{"formula": "one Ir atom filling a single Al vacancy in the top atomic layer of the Al-terminated (110) facet of Al₃Ti", "xc": "rev-vdW-DF2", "remark": "this method missed its lab check on pure metals", "substitution energy (Ir taken from solid Ir, Al returned to solid Al) [eV]": -0.06, "segregation energy (from the like site 5.4 Å deep, negative if this site is favored) [eV]": 0.37}
{"formula": "InAlP₂ (P-4m2) with 3.12% Se substitution for P (6.8×10²⁰ cm⁻³)", "case": "ordered alloy, periodically repeated neutral dopants, lattice constants fixed at the undoped r2SCAN values, no SOC", "xc": "LAK on r2SCAN geometries", "remark": "not checked against measurements; the sampled k-points may miss some valleys", "Fermi level above the conduction band edge (undoped host with as many electrons in jellium) [eV]": 0.247}
{"formula": "amorphous SiO₂ terminated with 2.1 OSiMe3 and 2.1 OH per nm²", "case": "I atom (bonded to Hf; one of 4 alike) of intact adsorbed HfI4, at a coverage of 0.69/nm²", "xc": "PBEsol ΔSCF on r2SCAN+rVV10 geometries", "remark": "not checked against measurements; one small patch, and a learned potential made the glass; the surface is metastable, as it has a lower form", "core-level I 3d5/2 binding-energy shift (relative to I bonded to Hf in gaseous HfI4) [eV]": -2.49}
{"formula": "diamond-cubic Ge", "sg": "Fd-3m", "case": "Bi on Ge's site next to C on Ge's site, net spin 1 μB at charge 0 and 0 μB at charge -1", "xc": "hybrid DFT (HSE06)", "mass-weighted displacement ΔQ between the charge states (0/-1) [amu^½ Å]": 2.01, "largest displacement of an atom between the charge states (0/-1) [Å]": 0.28}
{"formula": "one adsorbed C atom on an Ag(110) substrate", "xc": "RPBE", "remark": "the same calculation in r2SCAN+rVV10 missed its lab check on barriers; the adatom is metastable, as it's lower once it enters or rearranges the surface", "hopping diffusion barrier in the easiest direction [eV]": 0.185}
{"formula": "Ta₅N₆", "sg": "P6₃/mcm", "case": "F trapped at a vacancy of N, F coordination: 4 Ta + 4 N, incl. E_f of the N vacancy, μ_F from F₂(g), μ_N from elemental N", "xc": "DFT (r2SCAN)", "remark": "not checked against measurements; the real crystal is probably full of vacancies, unlike this ideal one", "solution energy (without zero-point energy) [eV]": -0.47, "solution energy (with zero-point energy) [eV]": -0.45}
{"formula": "monoclinic zirconium oxide", "case": "N–N defect pair (N_O–N_O), charge +1, spin 1/2, on the O site with 3 Zr at a mean 2.09 Å and the O site with 3 Zr at a mean 2.09 Å, about C1 symmetry, nucleus: Zr with 6 O at 2.04 to 2.30 Å and 1 N at 2.22 Å, 3.07 Å from the atom with the most spin", "xc": "r2SCAN on HSE06 geometries", "remark": "the isotropic part is numerically unsure by about 3 MHz; the isotropic part lacks core polarization; in a test radical the isotropic part was over 25% off the all-electron value", "isotropic ⁹¹Zr hyperfine coupling a [MHz]": -51.0}
{"formula": "single In adatom on fully H-passivated 4H-SiC(0001), one H on every outermost Si atom", "xc": "transition-state theory on PBEsol with r2SCAN+rVV10's prefactor", "remark": "the same calculation in r2SCAN+rVV10 missed its lab check on barriers; only a scale, as the barrier is under 3 kT", "rate per path of hopping in the easiest direction (25 °C) [s⁻¹]": 3.2e+11, "rate per path of hopping in the easiest direction (100 °C) [s⁻¹]": 3.7e+11, "rate per path of hopping in the easiest direction (250 °C) [s⁻¹]": 4.5e+11, "rate per path of hopping in the easiest direction (400 °C) [s⁻¹]": 5e+11}
{"formula": "Zr in place of one Rh atom 1.8 Å below the Rh(100) surface", "xc": "BEEF-vdW on rescaled rev-vdW-DF2 geometries", "remark": "the same calculation in rev-vdW-DF2 missed its lab check on pure metals", "substitution energy (Zr taken from solid Zr, Rh returned to solid Rh) [eV]": -2.53, "segregation energy (from the like site 3.7 Å deep, negative if this site is favored) [eV]": -0.45}
{"formula": "(100)-oriented Si slab with a 2×1 reconstruction and every dimer atom singly terminated by F", "case": "one impact of a neutral 25 eV H atom, incidence normal to the surface, impact site 0.1 Å from the uppermost Si atom, passing 0.59 Å from F sitting 1.5 Å above the top and 0.10 Å from Si sitting at the top, target at 0 K, taken at the strongest force on the projectile", "xc": "r2SCAN+rVV10 on r2SCAN geometries", "remark": "not checked against measurements; the pseudopotentials make the closest collision's repulsion too low; one trajectory, not a mean", "potential energy (relative to the slab at rest and the projectile far away) [eV]": 18.74}
{"formula": "the aqueous cleavage of the Si-N bond of Si(CH2SiH3)(OH)2-NHSiH3 (a cluster model of SiCN) by F⁻ with NH4⁺", "case": "3 further explicit waters, etchant at 1 mol/L, its parts already together, associative path", "xc": "ωB97M-V/SMD//B3LYP-D4", "remark": "this method missed its lab check; the change with temperature is unreliable; ωB97M-V's Si-N barriers are far below those from measured etch rates", "Gibbs energy barrier at 80 °C (largest rise from the reactants or any minimum reached first) [kJ/mol]": 62.6, "log10 of the Eyring rate per bond in s⁻¹ (80 °C, 1 mol/L of preassociated etchant)": 3.6}
{"formula": "free sheet of graphene", "case": "recoil ejection of C from the surface, kick 25° from the outward normal at a random open azimuth to the C atom, which has 3 C-C bonds to the surface and is outermost, 3.91 nm² cell at 0 K", "xc": "RPBE on r2SCAN geometries", "remark": "the same calculation in r2SCAN missed its lab check on differences between elements' cohesive energies; may be of another electronic state than r2SCAN's", "frozen-atom removal energy (to take neutral C far away with every atom frozen) [eV]": 14.99}
{"formula": "gas-phase abstraction Ti(N(CH3)2)2Cl2 + OH → Ti(CH3NCH2)(N(CH3)2)Cl2 + H2O", "xc": "ωB97M-V//ωB97X-D3(BJ)", "remark": "this method missed its lab check on activation energies", "activation enthalpy at 298 K (from separated reactants, doublet path) [kJ/mol]": -103.3}
{"formula": "(0001)-oriented β-Si₃N₄ capped with Cl and NH at respective areal densities of 6.0 and 6.0 per nm²", "case": "etch step (*N)SiCl3 + HCl(g) → *NH + SiCl4(g) (HCl breaking the last Si-N back bond; once the site has reacted with 2 HCl), simulation box with 1.50 nm² in-plane area", "xc": "r2SCAN+rVV10", "remark": "not checked against measurements; includes the strain of a crowded layer", "adsorption energy before reaction (negative if bound) [eV]": -0.16, "reaction energy (from the separated reactants to the separated products) [eV]": -1.07, "reaction energy (from the separated reactants to the adsorbed products, before desorption) [eV]": -1.51, "desorption energy of the gaseous product [eV]": 0.44}
{"formula": "SiO₂/Si(110)", "case": "Si atom (bonded to 1 H at 1.49 Å and 3 Si at 2.35 to 2.38 Å; 4.2 Å from the defect's centre; 0.9 Å into the Si from the interface) at interstitial H (charge +1; 0.1 Å into the amorphous SiO2 from the interface) in a stack", "xc": "HSE06 ΔSCF", "remark": "atoms' shifts narrowly missed their lab check; one small model of the interface; atoms move off their sites; the frozen core made Si's shifts 12% too large in test molecules", "core-level Si 2p binding-energy shift (relative to the same atom without the defect) [eV]": 0.43}
{"formula": "a-InGaZnO (In:Ga:Zn = 1:4:1)", "case": "Ga atom (bonded to 5 O; 3.61 Å from the defect) at interstitial H (charge -1; as a hydroxyl; nearest metals Ga at 2.5 Å, Ga at 2.6 Å, In at 2.8 Å, Ga at 2.8 Å and Ga at 3.6 Å)", "xc": "LAK on r2SCAN geometries", "remark": "such values missed their lab check; a learned potential made the glass; metals trap two of the electrons, and in HSE06 such forms are almost never as stable as charge +1", "quadrupole coupling C_Q of ⁷¹Ga [MHz]": 19.5}
{"formula": "reaction Sc(Me-amd)3(g) + SiH3CH3(g) → ScSi(s) + 3 C2H4(g) + 6 HCN(g) + 11/2 H2(g) + CH4(g)", "case": "Me-amd: N,N'-dimethylacetamidinate", "xc": "ωB97M-V with measured sublimation enthalpies and rev-vdW-DF2's formation energy of the solid", "remark": "this method missed its lab check", "reaction enthalpy at 298 K [eV]": 12.07}
{"formula": "single gold adatom at an A-type step, with its square microfacet, on Zn(0001)", "xc": "r2SCAN+rVV10", "remark": "this method missed its lab check on barriers", "hopping barrier on the upper terrace [eV]": 0.101, "hopping barrier along the step's foot [eV]": 0.377, "barrier for descending the step by a hop, from its upper edge [eV]": 0.027, "Ehrlich-Schwoebel barrier by a hop (descent saddle less terrace saddle) [eV]": -0.175}
{"formula": "wurtzite GaN", "sg": "P63mc", "case": "Rh on Ga's site, charge 0, spin 1, about C3v symmetry, nucleus: Rh with 4 N at 1.99 to 2.07 Å, part of the defect and with the most spin", "xc": "hybrid DFT (HSE06)", "remark": "transition-metal guests' couplings missed their lab check; the orbital term is left out, and may be large", "isotropic ¹⁰³Rh hyperfine coupling a [MHz]": 42.6, "axial ¹⁰³Rh hyperfine coupling b (A∥ = a + 2b) [MHz]": 16.6}
{"formula": "H-covered Si(001)-2×1, strained by −3.0% in its plane", "case": "neutral N atom on Si's site, 2.22 nm² cell", "xc": "r2SCAN+rVV10", "remark": "includes a rearrangement of the surface; the dopant has lost some of that site's bonds", "Hirshfeld charge of the N atom (in the second atomic layer) [e]": -0.32}
{"formula": "a-InGaZnO (In:Ga:Zn = 3:2:1)", "case": "O atom (bonded to 2 In and 2 Ga; to 2 In and 1 Ga without the defect; 3.30 Å from the defect) at an O vacancy holding one H (charge -1; as H on metal; the missing O was bonded to 2 In and 1 Ga; nearest metals In at 1.9 Å, In at 2.1 Å, Ga at 2.4 Å, Ga at 3.3 Å and Ga at 3.4 Å)", "xc": "LAK on r2SCAN geometries", "remark": "such values missed their lab check; a learned potential made the glass; it may ionize in a larger cell; metals trap two of the electrons, and in HSE06 such forms are almost never as stable as charge +1", "quadrupole coupling C_Q of ¹⁷O [MHz]": -2.56}
{"formula": "second activated complex formed as HF splits the silicon–germanium bond of Si(GeH₃)(OH)₂-GeH₃ (a cluster mimicking SiGe) in aqueous solution", "case": "2 further explicit waters, etchant at 1 mol/L, associative path; at this point: Si-Ge breaks", "xc": "B3LYP-D4/C-PCM", "Si-Ge distance (bond to the leaving group) [Å]": 3.283, "magnitude of the imaginary frequency [cm-1]": 75}
{"formula": "Ga-site vacancy with 2 H atoms added, near the interface of Al₂SiO₅ on (0001) GaN", "case": "Ga-face GaN(0001)/Al₂SiO₅, interface no. 1, 3.5 Å on the GaN side", "xc": "hybrid DFT (HSE06)", "remark": "one site in one model", "net spin moment (charge state -1) [μB]": 0.00}
{"formula": "Ta(110) clean surface", "case": "reaction SiH3* → SiH2* + H* (further dissociation; following SiH4 → SiH3* + H*; the grafted Si is bonded to three Ta of the surface), slab model with a 1.23 nm² lateral cell", "xc": "r2SCAN+rVV10", "remark": "not checked against measurements", "activation barrier [eV]": 0.06, "reverse barrier [eV]": 0.65}
{"formula": "2H-MoTe₂ (P63/mmc) with 12.5% of the Mo atoms replaced by Re (1.6×10²¹ cm⁻³)", "case": "bulk layered crystal, periodic neutral dopants, undoped r2SCAN+rVV10 lattice, site symmetry mm2, no SOC", "xc": "LAK on r2SCAN+rVV10 geometries", "remark": "not checked against measurements; another form is close in energy, and other methods may prefer it", "magnetic moment per dopant [μB]": 1, "magnetic moment on Re [μB]": 0.58, "magnetic moment on Re's neighbors [μB]": -0.08}
{"formula": "amorphous In-Ga-O with In:Ga = 1:5", "case": "Ga atom (bonded to 5 O at 1.82 to 2.11 Å), quenched sample no. 5, free of defects", "xc": "HSE06 on r2SCAN geometries", "remark": "such values missed their lab check; a learned potential made the glass; the sign means little, as η is near 1", "quadrupole coupling C_Q of ⁷¹Ga [MHz]": -20.6}
{"formula": "cyclo[CH2CH2CH2CHCH] adsorbed on Al/Cu-terminated η2-CuAl(001) (axes b < c < a)", "xc": "rev-vdW-DF2", "zero-point energy change on adsorption [eV]": -0.01, "net Bader charge on the adsorbate [e]": -1.33, "work function change on adsorption (one adsorbate per 1.23 nm²) [eV]": 0.04, "highest harmonic wavenumber of the adsorbate [cm-1]": 2976}
{"formula": "hydroxylated (-111) surface of monoclinic HfO₂ with 2.3 terminal and 2.3 bridging OH groups per nm²", "case": "C atom (bonded to 3 H and C; one of 6 alike) of intact adsorbed Mo(NtBu)2(NMe2)2, at a coverage of 0.57/nm²", "xc": "r2SCAN+rVV10", "bond length C-H [Å]": 1.09, "bond length C-C [Å]": 1.53, "height above the adsorbate-free surface's top heavy atom [Å]": 3.9}
{"formula": "magnesium-doped wurtzite ZnS (50% of cation sites)", "case": "zero pressure, single Zn₂₄Mg₂₄S₄₈ SQS realization, lowest switching path found with all atoms free to move independently, 48 f.u.", "xc": "HSE06 on r2SCAN+rVV10 geometries", "calculated band gap (at the transition state) [eV]": 3.70}
{"formula": "Ga₂O₃ in the amorphous phase", "case": "Ga atom (bonded to 4 O; 3.66 Å from the defect) at interstitial H (charge -1; as H on metal; nearest metals Ga at 1.6 Å, Ga at 2.0 Å, Ga at 3.1 Å, Ga at 3.6 Å and Ga at 3.6 Å)", "xc": "DFT (r2SCAN)", "remark": "such values missed their lab check; a learned potential made the glass; usually not the lowest form at this charge", "quadrupole coupling C_Q of ⁷¹Ga [MHz]": 16.2, "field-gradient asymmetry η": 0.17}
{"formula": "a-InGaZnO (In:Ga:Zn = 2:1:2)", "case": "Zn atom (bonded to 4 O; 3.88 Å from the defect) at interstitial H (charge -1; as a hydroxyl; nearest metals Zn at 2.5 Å, In at 2.8 Å, In at 3.0 Å, In at 3.1 Å and Zn at 3.2 Å)", "xc": "DFT (r2SCAN)", "remark": "such values missed their lab check; a learned potential made the glass; metals trap two of the electrons, and in HSE06 such forms are almost never as stable as charge +1", "quadrupole coupling C_Q of ⁶⁷Zn [MHz]": -18.4, "field-gradient asymmetry η": 0.54}
{"formula": "pristine (010) facet of Pnma NiSi (smallest lattice constant b)", "case": "surface Si atom (bonded to 4 Ni and Si, and to Si of the adsorbate; 0.2 Å above the adsorbate-free surface's top heavy atom; one of 2 alike) beside intact adsorbed SiF2, at a coverage of 0.89/nm²", "xc": "r2SCAN+rVV10", "remark": "the thin slab distorts; the surface is metastable, as it has a lower form; at best metastable, as a reacted form is lower", "shortest bond length Si-Ni [Å]": 2.28, "longest bond length Si-Ni [Å]": 2.48, "bond length Si-Si [Å]": 2.46, "bond length Si-Si (to the adsorbate) [Å]": 2.38}